optPBE-vdW gives the (010) surface of Ti4Mo3 (space group Cm) (6.3 Å film) (remark: doubtful: it includes the strain energy of another functional's geometry) a surface energy of 2.47 J m⁻². HSE12s predicts that an InSbSe2(10-10) slab (space group R-3m) (7.2-Å-thick slab) has an EA of 4.09 eV. rev-vdW-DF2 predicts that ZrSnS2Se2 (space group Cm) has a heat of formation of -0.92 eV atom⁻¹. r²SCAN predicts that Ba2CaBiO6 (space group R-3) has a V/N of 16.2 Å3/atom.